Relaxed structures from a DFT study of the 180° domain wall on (010) in polar orthorhombic (Pca21) Hf0.944Y0.028Nb0.028O2

They can include metastable forms and reference structures, such as a clean host or a free molecule. Learned potentials proposed many of the starting structures, and made any amorphous part.

The alloy with the wall at one place (Hf68Nb2O144Y2), relaxed in r2SCAN+rVV10:
216
Lattice="5.0489 5.236 0 -5.0489 5.236 0 0.0245 -0.1627 45.46" pbc="T T T"
Hf 0.083 2.468 1.236
Hf -2.455 5.325 1.192
Hf 2.59 5.296 1.192
Hf 0.13 7.708 1.253
O 4.301 5.923 2.055
O -0.692 5.86 2.184
O -3.295 7.021 2.293
O 1.794 7.033 2.269
O -3.195 4.344 2.76
O 1.754 4.42 2.826
O -0.862 8.521 2.757
O -0.715 3.279 2.894
Y 0.047 10.329 3.849
Hf -2.495 2.742 3.906
Hf 2.535 2.748 3.912
Hf 0.027 5.054 3.879
O 1.297 6.416 4.902
O -1.203 6.601 4.862
O -1.259 1.433 4.969
O -3.699 6.492 4.978
O 1.292 3.843 5.274
O 3.79 3.919 5.342
O -1.205 4.02 5.266
O 1.357 9.019 5.313
Hf 0.051 2.449 6.243
Hf -2.473 5.381 6.24
Hf 2.578 5.376 6.235
Hf 0.039 7.672 6.227
O -0.662 0.683 7.271
O 1.842 1.89 7.308
O -0.679 5.93 7.269
O 1.833 7.106 7.307
O -0.648 3.31 7.966
O -3.158 4.528 7.978
O 1.887 4.526 7.972
O -0.618 8.525 7.986
Hf -2.453 2.769 8.918
Hf 2.604 2.763 8.915
Hf 0.085 5.064 8.918
Hf 0.082 10.296 8.91
O -1.205 1.403 9.94
O -3.728 6.416 9.976
O 1.321 6.413 10.03
O -1.204 6.638 9.956
O 1.361 3.776 10.311
O -1.159 4.04 10.317
O 3.882 4.029 10.318
O 1.367 9.02 10.345
Hf 0.055 2.444 11.258
Hf 2.6 5.335 11.286
Hf -2.452 5.371 11.286
Hf 0.04 7.699 11.266
O -0.733 0.749 12.328
O 1.742 1.828 12.398
O -0.729 6.011 12.37
O 1.803 7.123 12.48
O -0.779 3.341 12.924
O 1.81 4.514 12.934
O -0.688 8.603 12.917
O -3.162 4.511 12.977
Nb -2.371 2.735 13.926
Hf 2.671 2.717 13.935
Hf -4.931 5.125 13.936
Hf 0.1 5.139 13.999
O -1.263 1.546 14.986
O 1.262 3.586 15.149
O -1.245 6.686 15.119
O 1.326 8.79 15.113
O -1.249 4.146 15.185
O 3.836 4.184 15.195
O -3.836 6.267 15.279
O 1.266 6.275 15.27
Hf -0.052 2.601 16.415
Hf -2.604 5.053 16.445
Hf -0.036 7.837 16.405
Hf 2.413 4.995 16.465
O -1.793 3.228 17.397
O 0.732 4.333 17.44
O -1.795 8.437 17.38
O 0.753 9.582 17.406
O 3.421 5.918 17.927
O 0.864 1.713 17.987
O -1.662 5.889 17.99
O 0.855 6.932 17.982
Hf 0.057 0.04 19.076
Hf 0.035 5.271 19.108
Hf -2.476 7.588 19.088
Hf 2.562 7.58 19.071
O 1.28 3.705 20.049
O -1.247 3.905 20.041
O 3.808 3.92 19.959
O 1.282 8.939 20.026
O -1.228 1.263 20.396
O -3.747 6.336 20.428
O 1.3 6.327 20.415
O -1.217 6.512 20.4
Hf 0.003 2.659 21.429
Hf -2.504 4.937 21.437
Hf 2.555 4.929 21.42
Hf 0.035 7.907 21.424
O -1.748 8.442 22.263
O -1.85 3.132 22.358
O -4.318 4.418 22.41
O 0.752 4.376 22.435
O 0.559 1.759 23.11
O -1.746 5.728 23.084
O 0.696 7.035 23.131
O 3.176 5.757 23.161
Hf -0.005 0.045 24.128
Hf 0.015 5.285 24.134
Y -2.529 7.6 24.087
Hf 2.534 7.56 24.109
O -1.275 3.861 25.071
O 1.27 8.962 25.094
O 1.216 3.8 25.175
O 3.823 3.942 25.185
O -1.282 1.286 25.503
O -3.838 6.316 25.546
O 1.275 6.382 25.508
O -1.221 6.428 25.584
Hf -0.009 2.67 26.447
Hf -2.526 4.952 26.438
Hf 2.508 4.963 26.459
Hf -0.009 7.908 26.452
O -1.828 3.199 27.46
O 0.69 4.417 27.511
O -1.838 8.433 27.495
O 0.704 9.641 27.497
O 0.651 1.812 28.199
O -1.887 5.796 28.218
O 3.187 5.808 28.198
O 0.659 7.047 28.195
Hf -0.042 0.051 29.135
Hf -0.052 5.29 29.136
Hf -2.577 7.565 29.141
Hf 2.49 7.58 29.12
O 1.23 3.717 30.161
O -1.296 3.903 30.15
O 3.75 3.908 30.206
O 1.236 8.954 30.15
O -1.328 1.306 30.536
O -3.855 6.33 30.549
O 1.206 6.344 30.537
O -1.329 6.534 30.575
Hf -0.045 2.673 31.481
Hf -2.578 4.953 31.477
Hf 2.465 4.99 31.477
Hf -0.02 7.897 31.47
O -1.854 3.226 32.517
O 0.64 4.443 32.48
O 0.638 9.657 32.49
O 3.13 3.163 32.592
O 0.726 1.834 33.212
O -1.931 5.847 33.228
O 3.209 5.824 33.171
O 0.657 7.04 33.18
Hf -0.038 0.047 34.178
Hf -0.063 5.286 34.154
Nb -2.563 7.576 34.176
Hf 2.47 7.566 34.178
O 1.242 3.651 35.103
O 3.715 3.89 35.111
O 1.206 8.938 35.147
O -1.301 3.929 35.161
O -1.309 1.282 35.529
O -3.814 6.334 35.519
O 1.191 6.297 35.524
O -1.346 6.594 35.47
Hf -0.048 2.654 36.533
Hf -2.578 4.94 36.534
Hf 2.482 4.949 36.533
Hf -0.044 7.902 36.539
O -1.863 3.19 37.495
O 3.195 3.2 37.489
O 0.667 4.411 37.471
O 0.66 9.656 37.485
O 0.687 1.785 38.181
O -1.821 5.833 38.157
O 3.204 5.818 38.183
O 0.687 7.026 38.183
Hf -0.033 0.04 39.218
Hf -0.027 5.272 39.207
Hf -2.554 7.573 39.211
Hf 2.493 7.574 39.219
O 1.21 3.697 40.158
O -1.313 3.919 40.16
O 3.738 3.909 40.157
O 1.212 8.937 40.167
O -1.274 1.298 40.524
O -3.8 6.313 40.531
O 1.244 6.313 40.535
O -1.277 6.528 40.524
Hf -0.016 2.644 41.569
Hf -2.539 4.968 41.568
Hf 2.506 4.958 41.558
Hf -0.022 7.879 41.568
O -1.761 3.249 42.568
O 3.274 3.233 42.551
O -4.278 4.361 42.583
O 0.767 4.367 42.582
O 3.269 5.861 43.137
O 0.748 1.772 43.168
O -1.779 5.849 43.178
O 0.722 7.005 43.181
Hf -0.08 -0.019 44.223
Hf 2.478 2.409 44.248
Hf -0.071 5.194 44.237
Hf 2.452 7.649 44.23
O 3.702 3.968 45.282
O -1.228 1.44 45.37
O 1.214 3.595 45.446
O -1.323 3.959 45.357
O 1.317 6.148 45.407
O -3.738 6.164 45.409
O 1.209 8.846 45.445
O -1.219 6.657 45.45

The alloy with the wall at one place (Hf68Nb2O144Y2), relaxed in r2SCAN+rVV10:
216
Lattice="5.0489 5.236 0 -5.0489 5.236 0 0.0245 -0.1627 45.46" pbc="T T T"
O 1.143 3.734 0.011
O -1.295 6.8 0.007
O 1.139 8.985 0.01
Hf -2.507 5.296 1.201
Hf 2.537 5.268 1.202
Hf 0.039 2.437 1.251
Hf 0.086 7.678 1.267
O 4.256 5.885 2.062
O -0.737 5.822 2.193
O -3.341 6.988 2.306
O 1.748 7 2.283
O -3.239 4.314 2.777
O 1.708 4.388 2.842
O -0.908 8.482 2.775
O -0.763 3.241 2.911
Hf -2.546 2.71 3.921
Hf 2.485 2.714 3.926
Hf -0.024 5.018 3.89
Y -0.004 10.293 3.86
O 1.244 6.382 4.913
O -1.256 6.562 4.874
O -1.311 1.394 4.981
O -3.752 6.457 4.989
O 1.24 3.809 5.289
O -1.256 3.982 5.282
O 1.304 8.986 5.329
O 3.739 3.881 5.359
Hf 2.525 5.34 6.247
Hf -0.013 7.633 6.24
Hf -0.001 2.411 6.253
Hf -2.525 5.345 6.252
O 1.803 1.859 7.31
O -0.719 5.883 7.274
O 4.344 5.876 7.28
O 1.794 7.076 7.311
O -0.697 3.263 7.987
O -3.207 4.492 7.999
O 1.837 4.492 7.991
O -0.669 8.478 8.007
Hf -2.513 2.731 8.935
Hf 2.538 2.728 8.93
Hf 0.021 5.016 8.931
Hf 0.02 10.25 8.924
O -1.262 1.348 9.949
O -1.264 6.58 9.946
O -3.787 6.391 9.959
O 1.266 6.392 10.013
O 1.294 3.762 10.334
O -1.224 3.972 10.342
O 3.815 3.965 10.343
O 1.298 9.003 10.369
Hf 0.009 2.393 11.276
Hf -2.505 5.346 11.274
Hf 2.55 5.313 11.278
Hf -0.015 7.644 11.268
O 1.818 1.844 12.315
O -0.677 5.886 12.289
O 4.366 5.866 12.281
O 1.879 7.141 12.393
O -0.769 3.235 13.009
O -3.163 4.458 13.026
O 1.798 4.483 12.972
O -0.7 8.499 12.98
Nb -2.531 2.731 13.975
Hf 2.532 2.738 13.975
Hf -0.009 5.021 13.975
Hf 0.015 10.252 13.952
O -1.294 1.417 14.902
O 1.283 6.416 14.913
O -1.255 6.6 14.945
O -3.8 6.377 14.955
O 1.258 3.789 15.327
O -1.284 3.971 15.318
O 3.809 4.005 15.327
O 1.296 8.946 15.269
Hf -0.003 2.416 16.329
Hf -2.526 5.366 16.331
Hf 2.513 5.356 16.329
Hf -0.009 7.637 16.337
O 1.822 1.889 17.275
O -0.716 5.883 17.286
O 4.331 5.892 17.264
O 1.8 7.102 17.293
O -0.745 3.279 17.983
O -3.292 4.466 17.951
O 1.79 4.488 17.985
O -0.74 8.501 17.992
Hf -2.559 2.745 19.01
Hf 2.488 2.729 19.018
Hf -0.025 5.029 19.018
Hf -0.046 10.265 18.999
O -3.812 6.398 19.888
O -1.29 1.359 19.95
O 1.236 6.412 19.965
O -1.285 6.591 19.991
O 1.208 3.782 20.323
O -1.31 3.999 20.331
O 3.738 3.986 20.345
O 1.22 9.041 20.345
Hf -0.066 2.415 21.342
Hf -2.582 5.363 21.359
Hf 2.476 5.35 21.366
Hf -0.032 7.668 21.359
O 1.62 1.789 22.262
O 1.724 7.109 22.346
O 4.182 5.972 22.419
O -0.89 6.036 22.49
O -0.773 3.322 22.974
O 1.694 4.514 22.957
O -0.617 8.631 22.969
O -3.22 4.53 23.062
Hf -2.481 2.647 24.021
Y -2.424 7.788 24.001
Hf 0.04 10.33 24.039
Hf 0.028 5.058 24.057
O -1.287 1.384 25.219
O 1.265 6.337 25.22
O 1.212 3.664 25.278
O -1.292 4.019 25.254
O 3.82 4.09 25.313
O 1.254 8.858 25.267
O -3.853 6.289 25.374
O -1.24 6.497 25.442
Hf -0.073 2.603 26.437
Hf 2.408 5.05 26.429
Hf -2.595 5.042 26.47
Hf -0.088 7.873 26.473
O -1.807 3.235 27.509
O 3.226 3.239 27.542
O 0.705 4.411 27.535
O 0.726 9.633 27.557
O 0.703 1.778 28.143
O 3.242 5.876 28.104
O 0.719 6.994 28.119
O -1.838 5.857 28.186
Hf -0.076 0.049 29.129
Hf -0.072 5.274 29.13
Hf -2.6 7.597 29.14
Hf 2.466 7.608 29.107
O 1.192 3.707 30.177
O -1.33 3.932 30.17
O 3.713 3.939 30.225
O 1.2 8.939 30.168
O 1.149 1.09 30.541
O 1.161 6.337 30.522
O 3.675 6.564 30.517
O -1.371 6.557 30.575
Hf -0.088 2.672 31.49
Hf -2.619 4.966 31.484
Hf 2.42 5.004 31.485
Hf -0.058 7.899 31.478
O -1.887 3.233 32.53
O 0.609 4.443 32.493
O 0.607 9.658 32.504
O 3.099 3.172 32.607
O 0.696 1.834 33.216
O 3.184 5.834 33.17
O -1.961 5.853 33.232
O 0.631 7.036 33.18
Hf -0.074 0.048 34.186
Hf -0.101 5.286 34.161
Nb -2.6 7.58 34.182
Hf 2.434 7.569 34.184
O 1.205 3.649 35.114
O 3.678 3.894 35.123
O -1.338 3.931 35.173
O 1.168 8.936 35.157
O 1.196 1.097 35.528
O 1.151 6.296 35.532
O 3.7 6.52 35.537
O -1.385 6.596 35.477
Hf -0.087 2.652 36.542
Hf -2.619 4.939 36.543
Hf 2.442 4.948 36.541
Hf -0.083 7.901 36.548
O -1.903 3.188 37.507
O 3.155 3.197 37.499
O 0.628 4.407 37.483
O 0.622 9.653 37.497
O 0.645 1.781 38.192
O -1.862 5.83 38.167
O 3.163 5.815 38.193
O 0.646 7.022 38.193
Hf -0.076 0.035 39.228
Hf -0.07 5.267 39.217
Hf -2.596 7.568 39.22
Hf 2.45 7.569 39.228
O 1.167 3.691 40.17
O -1.355 3.912 40.172
O 3.696 3.903 40.168
O 1.169 8.931 40.18
O -1.319 1.291 40.535
O -3.845 6.307 40.543
O 1.199 6.307 40.546
O -1.322 6.521 40.535
Hf -0.061 2.635 41.58
Hf 2.461 4.949 41.566
Hf -2.584 4.958 41.576
Hf -0.067 7.871 41.579
O -1.807 3.24 42.579
O 3.228 3.225 42.563
O 0.723 4.357 42.594
O 0.727 9.588 42.596
O 3.221 5.854 43.147
O 0.698 1.764 43.182
O -1.826 5.842 43.188
O 0.672 6.996 43.195
Hf -0.123 5.181 44.245
Hf 4.916 5.203 44.232
Hf 2.406 7.635 44.241
Hf 2.431 2.393 44.259
O 3.652 3.95 45.286
O -1.279 1.422 45.387
O -1.373 3.942 45.357
O -3.786 6.142 45.417
O 1.268 6.126 45.415

The alloy with the wall at one place (Hf68Nb2O144Y2), relaxed in r2SCAN+rVV10:
216
Lattice="5.0489 5.236 0 -5.0489 5.236 0 0.0245 -0.1627 45.46" pbc="T T T"
O 1.16 3.726 0.009
O -1.283 6.791 0.003
O 1.156 8.978 0.008
Hf 0.048 2.431 1.245
Hf -2.496 5.288 1.197
Hf 2.549 5.261 1.198
Hf 0.094 7.672 1.261
O 4.266 5.88 2.061
O -0.727 5.817 2.191
O -3.33 6.984 2.301
O 1.758 6.996 2.278
O -3.228 4.312 2.777
O 1.721 4.386 2.842
O -0.897 8.474 2.774
O -0.751 3.234 2.91
Hf -2.538 2.704 3.916
Hf 2.492 2.708 3.921
Hf -0.017 5.012 3.885
Y 0.002 10.287 3.857
O 1.249 6.377 4.91
O -1.251 6.555 4.872
O -1.307 1.388 4.979
O -3.747 6.452 4.986
O 1.246 3.802 5.286
O -1.25 3.976 5.279
O 1.31 8.979 5.327
O 3.745 3.876 5.357
Hf 0.003 2.405 6.249
Hf -2.521 5.338 6.248
Hf 2.528 5.334 6.242
Hf -0.008 7.627 6.236
O 1.804 1.851 7.309
O -0.718 5.878 7.273
O 4.345 5.871 7.279
O 1.795 7.068 7.309
O -0.697 3.256 7.985
O -3.207 4.487 7.997
O 1.837 4.486 7.989
O -0.668 8.472 8.005
Hf -2.514 2.725 8.932
Hf 2.538 2.723 8.926
Hf 0.021 5.009 8.928
Hf 0.02 10.243 8.921
O -1.265 1.342 9.949
O -1.267 6.574 9.946
O -3.79 6.385 9.959
O 1.263 6.386 10.013
O 1.293 3.755 10.334
O -1.225 3.967 10.342
O 3.814 3.96 10.342
O 1.298 8.996 10.369
Hf 0.005 2.388 11.274
Hf -2.509 5.34 11.273
Hf 2.546 5.307 11.276
Hf -0.019 7.638 11.267
O 1.812 1.837 12.315
O -0.683 5.881 12.29
O 4.36 5.861 12.281
O 1.873 7.136 12.393
O -0.777 3.229 13.01
O -3.171 4.453 13.028
O 1.79 4.479 12.973
O -0.708 8.493 12.981
Nb -2.542 2.728 13.974
Hf 2.522 2.734 13.975
Hf -0.019 5.014 13.976
Hf 0.004 10.246 13.953
O -1.306 1.409 14.903
O 1.27 6.413 14.913
O -1.268 6.593 14.943
O -3.813 6.374 14.956
O 1.247 3.786 15.331
O -1.295 3.963 15.321
O 3.797 3.998 15.329
O 1.285 8.944 15.273
Hf -0.016 2.409 16.328
Hf -2.538 5.362 16.331
Hf 2.5 5.352 16.328
Hf -0.023 7.631 16.336
O 1.815 1.888 17.272
O -0.719 5.87 17.276
O 4.323 5.883 17.26
O 1.792 7.102 17.289
O -0.757 3.269 17.992
O -3.302 4.468 17.959
O 1.779 4.491 17.994
O -0.757 8.493 17.998
Hf -2.583 2.742 19.012
Hf 2.459 2.732 19.021
Hf -0.053 5.015 19.02
Hf -0.074 10.25 19.002
O 1.198 1.173 19.875
O -1.321 1.336 19.936
O 1.205 6.42 19.953
O -1.317 6.568 19.952
O 1.183 3.802 20.339
O -1.332 3.964 20.349
O 1.194 9.052 20.348
O 3.715 3.951 20.368
Hf -0.077 2.39 21.34
Hf -2.599 5.373 21.336
Hf -0.048 7.638 21.345
Hf 2.458 5.362 21.354
O 1.706 1.857 22.184
O 4.273 5.883 22.33
O 1.804 7.164 22.277
O -0.803 5.931 22.363
O -0.737 3.263 23.05
O 1.708 4.574 23.009
O -0.597 8.536 23.036
O -3.218 4.548 23.083
Hf -2.581 2.739 24.025
Y 2.491 2.692 24.007
Hf -0.039 10.254 24.042
Hf -0.061 5.019 24.053
O -1.322 1.347 25.027
O 1.226 6.431 25.013
O -3.873 6.345 25.124
O -1.26 6.508 25.141
O -1.333 3.943 25.41
O 1.228 8.989 25.415
O 1.167 3.848 25.49
O 3.788 4.009 25.465
Hf -0.059 2.401 26.363
Hf -2.583 5.317 26.402
Hf 2.456 5.333 26.366
Hf -0.059 7.653 26.389
O 1.616 1.782 27.513
O 4.131 5.998 27.521
O 1.613 6.999 27.488
O -0.939 6.007 27.588
O -0.774 3.331 28.02
O -3.317 4.439 28.061
O 1.796 4.449 28.087
O -0.758 8.544 28.085
Hf 2.596 2.623 29.041
Hf -2.453 2.654 29.004
Hf 0.063 5.049 29.029
Hf 0.01 10.314 29.058
O -1.385 1.407 30.297
O 1.263 3.567 30.305
O -1.254 4.092 30.301
O 1.128 6.292 30.347
O 1.274 8.817 30.291
O 3.783 4.091 30.377
O -3.923 6.262 30.369
O -1.406 6.649 30.407
Hf -0.113 2.6 31.489
Hf -2.641 5.049 31.483
Hf 2.371 5.09 31.474
Hf -0.068 7.84 31.469
O 0.678 4.401 32.523
O 0.679 9.623 32.541
O -1.823 3.254 32.552
O 3.181 3.184 32.652
O 0.804 1.782 33.149
O 3.31 5.887 33.078
O 0.753 6.966 33.096
O -1.847 5.884 33.174
Hf -0.073 5.259 34.145
Hf -0.041 0.026 34.172
Nb -2.563 7.596 34.169
Hf 2.47 7.583 34.161
O 1.224 3.619 35.119
O 3.7 3.921 35.14
O -1.316 3.942 35.183
O 1.189 8.904 35.162
O -1.33 1.294 35.508
O -3.833 6.306 35.512
O 1.172 6.275 35.506
O -1.359 6.608 35.453
Hf -0.068 2.636 36.539
Hf -2.601 4.934 36.541
Hf 2.458 4.95 36.538
Hf -0.063 7.888 36.545
O -1.873 3.183 37.511
O 3.182 3.195 37.503
O 0.656 4.392 37.485
O 0.653 9.636 37.503
O 0.679 1.765 38.183
O -1.827 5.828 38.155
O 3.201 5.814 38.181
O 0.682 7.004 38.181
Hf -0.053 0.024 39.223
Hf -0.048 5.255 39.21
Hf -2.574 7.561 39.213
Hf 2.474 7.562 39.222
O 1.188 3.679 40.169
O -1.334 3.906 40.172
O 3.717 3.897 40.168
O 1.19 8.918 40.18
O -1.299 1.283 40.531
O -3.824 6.296 40.539
O 1.219 6.294 40.541
O -1.302 6.513 40.529
Hf -0.042 2.626 41.576
Hf -2.565 4.949 41.572
Hf 2.48 4.939 41.562
Hf -0.048 7.861 41.575
O -1.785 3.233 42.58
O 3.249 3.217 42.563
O -4.3 4.34 42.597
O 0.745 4.346 42.594
O 3.239 5.846 43.144
O 0.716 1.752 43.178
O -1.808 5.833 43.185
O 0.691 6.984 43.191
Hf -0.108 5.17 44.24
Hf 4.932 5.193 44.227
Hf 2.42 7.626 44.236
Hf 2.445 2.385 44.255
O 3.67 3.941 45.287
O -1.267 1.412 45.383
O -1.355 3.932 45.361
O -3.775 6.135 45.415
O 1.279 6.119 45.413
